Computed values

formula & symmetry & case & functional & remark & result & measured \\
\hline
silicon dioxide & No. 9 & - & hybrid DFT (HSE06) & - & calculated widest gap near the Fermi level 7.404 eV; calculated gap between filled and empty levels 7.404 eV & SiO2 (amorphous, fused silica): band gap 9.0 eV (298 K) \\
MoS$_5$Te$_3$W$_3$ & No. 8 & neutral molybdenum antisite on the tellurium site (site 3 of 3), simulation box of 24 atoms & HSE06+D3(BJ) & doubtful & calculated widest gap near the Fermi level 0.592 eV & - \\
GaInSSe & No. 156 & freestanding sheet, 4-layer stack & rVV10 & doubtful & electron affinity 5.60 eV & - \\
orthorhombic CdCsF5K2 & Immm & neutral fluorine vacancy defect (next to 1 Cd), supercell size: 36 atoms, reference: pure elements & r2SCAN+rVV10 & doubtful: it includes the strain energy of another functional's geometry & defect formation energy 5.66 eV & - \\
iron monoboride & No. 63 & - & PBEsol+DMFT & - & largest lasting moment of a d shell in the paramagnet 0.985 μB; largest instantaneous moment of a d shell 1.927 μB & - \\
GaPSbSr$_2$ & No. 11 & (1 0 0) slab, 7.0 Å thin film & DFT (r2SCAN) & doubtful & work function 2.79 eV & - \\
La$_5$Pb$_3$S & No. 193 & gallium substituting for lead, sublattice concentration 1/12 & DFT (r2SCAN) & - & substitution energy 0.86 eV & - \\
N$_4$Ta$_2$Zr & No. 63 & arsenic substituting for nitrogen (next to 4 Ta), 12.5% As doping & DFT (r2SCAN) & - & density of states within about 0.4 eV of the Fermi level 0.160 states/eV per atom & - \\
Co$_4$Cu$_3$Ni$_3$ & No. 156 & - & PET-OMat-S (machine-learned potential) & - & bulk modulus 177 GPa & - \\
O$_4$TiW & No. 109 & (1 1 0) slab, 4.7 Å thin film & hybrid DFT (HSE06) & - & work function 5.01 eV & - \\
AsC$_2$PTi$_4$ & No. 187 & (11$\bar{2}$0) slab, 6.3 Å thin film & DFT (PBEsol) & - & density of states within about 0.2 eV of the Fermi level 0.613 states/eV per atom & - \\
Hf$_3$O$_8$W & No. 3 & - & hybrid DFT (HSE06) & - & density of states within about 0.4 eV of the Fermi level 0.128 states/eV per atom & - \\
CaMgP$_2$Sr & No. 36 & (1 1 0) slab, 8.2 Å thin film & hybrid DFT (HSE06) & - & calculated smallest direct gap 1.464 eV & - \\
LaAgPb & P63mc & (11-20) surface, 7.3 Å film & r2SCAN+SOC & - & ionization potential 3.76 eV & - \\
InN$_8$Sc$_5$Y$_2$ & No. 123 & neutral vacancy on the nitrogen sublattice (next to 2 In, 2 Sc and 2 Y), simulation box of 32 atoms & hybrid DFT (HSE06) & - & calculated widest gap near the Fermi level 0.410 eV; calculated gap between filled and empty levels 0.000 eV & - \\
2H-tantalum(IV) selenide & - & scandium substituting for tantalum, sublattice concentration 1/8 & mBEEF & doubtful: the cells may differ in a second way, such as a distortion that only some of them made, so their differences needn't come from the stated change & density of states within about 0.4 eV of the Fermi level 0.452 states/eV per atom & - \\